DFT results

With DFT-HSE06, we obtain for Ga on Al's site next to Mg on Al's site in α-Al2O3 (space group R-3c) (charge +2, spin 3/2, about C1 symmetry, nucleus: Mg with 6 O at 1.89 to 2.22 Å, part of the defect, 3.25 Å from the atom with the most spin) (remark: the isotropic part lacks core polarization) a ²⁵Mg A-tensor eigenvalue closest to zero of -0.10 MHz, a magnesium-25 hyperfine interaction along the principal axis of second-strongest coupling of 0.12 MHz and a principal value of A(²⁵Mg) with the greatest magnitude of 0.12 MHz.

Calculations on an aluminum–vacancy defect pair (Al_Mg–Vac_Mg) in magnesium oxide (space group Fm3̄m) (charge 0, spin 1/2, about Cs symmetry, nucleus: Mg with 6 O at 2.03 to 2.15 Å, 2.15 Å from the atom with the most spin, mean of 2 alike) with DFT-HSE06 (remark: HSE06, which gave the structure, may spread the hole too far; its structure isn't quite that of the measured centre; the isotropic part lacks core polarization) yield a ²⁵Mg A-tensor eigenvalue closest to zero of 1.72 MHz, a magnesium-25 hyperfine interaction along the principal axis of second-strongest coupling of 2.39 MHz and a principal value of A(²⁵Mg) with the greatest magnitude of 2.43 MHz.